When the first activated complex in the rupture of the Y-O bond of the Y2O3 model cluster Y(OH)F(H2O)-OY(OH)2(H2O) by the F⁻ anion in aqueous medium (3 further explicit waters, etchant at 1 mol/L, a path on which the metal first binds the new group; at this point: Y-F forms) is calculated with B3LYP-D4/C-PCM, the length of the Y–O bond to the leaving group is 2.221 Å, the magnitude of the imaginary frequency ν‡ is 84 cm⁻¹, the bond-forming Y–F distance is 3.235 Å and the entering group–reaction centre–leaving group angle is 80 deg.
When the third transition state in the aqueous cleavage of the Y-O bond of Y(OH)2(H2O)-OSi(OH)3 (a cluster model of a silicate of Y) by F⁻ (3 further explicit waters, etchant at 1 mol/L, a path on which the metal first binds the new group; at this point: Y-O breaks) is calculated with B3LYP-D4/C-PCM (remark: the vibrations don't confirm a saddle), the length of the Y–O bond to the leaving group is 2.876 Å and the magnitude of the imaginary frequency ν‡ is 29 cm⁻¹.